Simulation summary

compound & symmetry & system & functional & remark & E$_{surf}$ [J m-2] \\
\hline
Au1 Nb2 V1(110) slab & P4/mmm, no. 123 & 4.6 Å thick film & r²SCAN+SOC & - & 1.88 \\
La1 Rh2 Ti2(100) slab & I4/mmm, no. 139 & 6.4 Å thick film & PET-OMAD-S (machine-learned potential) & - & 1.56 \\
BaMgAgGe2 & I-4m2 & (100) surface, 9.0 Å film & GGA-PBEsol & - & 0.93 \\
Co1 Cu2 Ru1 Ti4(110) slab & P4mm, no. 99 & 4.3 Å thick film & r²SCAN & doubtful: it includes the strain energy of another functional's geometry & 2.05 \\
Zr3Pt2AuAl3 & P-62m & (10-10) surface, 5.9 Å film & r²SCAN & - & 2.10 \\
Ag2Al7 & P-31m & (11-20) surface, 5.1 Å film & optB88-vdW & doubtful: it includes the strain energy of another functional's geometry & 0.91 \\
Nb1 Ni1(110) slab & P4/mmm, no. 123 & 3.8 Å thick film & HISS+SOC & doubtful: it includes the strain energy of another functional's geometry & 2.26 \\
Sc3TiIr4 & P4/mmm & (110) surface, 4.4 Å film & PET-MAD-S 1.6 (machine-learned potential) & - & 2.02 \\
Au1 Mg4 Pd2 Rh1(11$\bar{2}$0) slab & R$\bar{3}$m, no. 166 & 11.1 Å thick film & HSE & doubtful: it includes the strain energy of another functional's geometry & 1.15 \\
Pd1 Pt1 Sc2(110) slab & Fm$\bar{3}$m, no. 225 & 11.5 Å thick film & HSE & doubtful: it includes the strain energy of another functional's geometry & 1.27 \\
URhIn & P-62m & (10-10) surface, 12.3 Å film & PET-OMat-S (machine-learned potential) & - & 1.17 \\
Cu1 Rh2 Sc4 Zn1(10$\bar{1}$0) slab & R$\bar{3}$m, no. 166 & 3.9 Å thick film & r²SCAN & - & 1.54 \\
Ca1 F1 N1 Sr1(11$\bar{2}$0) slab & R3m, no. 160 & 10.8 Å thick film & optB86b-vdW & doubtful: it includes the strain energy of another functional's geometry & 1.16 \\
Ga3 Ti2(110) slab & P4/m, no. 83 & 4.4 Å thick film & r²SCAN & - & 2.08 \\
S1 Se2 Sr3(11$\bar{2}$0) slab & P$\bar{3}$m1, no. 164 & 10.8 Å thick film & HISS & doubtful: it includes the strain energy of another functional's geometry & 0.84 \\
TiNi2Al5 & I4/mmm & (100) surface, 9.8 Å film & HSE & doubtful: it includes the strain energy of another functional's geometry & 1.90 \\
Sc1 Zn4 Zr5(110) slab & P4/mmm, no. 123 & 4.6 Å thick film & HSE & doubtful: it includes the strain energy of another functional's geometry & 1.69 \\
Rh3Ga & Pmmn & (100) surface, 4.4 Å film & rev-vdW-DF2 & doubtful: it includes the strain energy of another functional's geometry & 1.83 \\
Mg1 Pb1 S1 Se1(11$\bar{2}$0) slab & P$\bar{6}$m2, no. 187 & 7.9 Å thick film & SevenNet-0 (machine-learned potential) & - & 0.13 \\
Au1 Cu1 Pt4(110) slab & P4/mmm, no. 123 & 9.8 Å thick film & r²SCAN+SOC & - & 1.90 \\
C1 Si1 Ti3(001) slab & Pnma, no. 62 & 11.8 Å thick film & HISS & doubtful: it includes the strain energy of another functional's geometry & 2.65 \\
Mg3WRh4 & I4/mmm & (100) surface, 4.3 Å film & GGA-PBEsol & - & 1.75 \\
FrVTe2 & C2/c & (001) surface, 5.6 Å film & r²SCAN & - & 0.35 \\
Co1 In1 Ni1 Sb1(100) slab & P2$_{1}$, no. 4 & 19.4 Å thick film & r²SCAN & - & 0.55 \\
Ca1 Pb2 Te3(010) slab & Immm, no. 71 & 16.0 Å thick film & LDA & doubtful: it includes the strain energy of another functional's geometry & 0.34 \\
Ag1 Ga2 Pt1 Sr1(100) slab & P4/nmm, no. 129 & 8.8 Å thick film & HSE & doubtful: it includes the strain energy of another functional's geometry & 0.91 \\
Hf1 Si2 Ta3(110) slab & Fmm2, no. 42 & 8.8 Å thick film & HSE & doubtful: it includes the strain energy of another functional's geometry & 2.58 \\
Y5Fe2 & C2/c & (100) surface, 7.7 Å film & r²SCAN & - & 1.10 \\
Cu2 Ni1 Sr1(11$\bar{2}$0) slab & R$\bar{3}$m, no. 166 & 8.2 Å thick film & TM & doubtful: it includes the strain energy of another functional's geometry & 1.38 \\
Ca1 Ga1 Ir2 Si1(100) slab & P4/nmm, no. 129 & 4.1 Å thick film & r²SCAN+SOC & - & 1.58 \\
Al2 Sc1(11$\bar{2}$0) slab & P6/mmm, no. 191 & 11.1 Å thick film & mBEEF & doubtful: it includes the strain energy of another functional's geometry & 1.28 \\
Pd1 Ta1 Zn2(110) slab & P4/mmm, no. 123 & 4.1 Å thick film & r²SCAN & - & 1.70 \\